formula & space group & system & theory & lattice constant a [Å] & lattice constant c [Å] & mean distance from the doped site to its 4 nearest neighbours [Å] & change in volume per atom [%] \\
\hline
Mg$_2$CdHgSe$_4$ & I$\bar{4}$2m & antimony-for-magnesium substitution, 12.5% Sb & r2SCAN & 6.139 & 12.07 & 2.812 & 2.692 \\
InAl3N4 & R3m & Ga substituting for Al (site 1 of 3), 1 in 12 & r2SCAN & 3.197 & 31.73 & 1.968 & 0.520 \\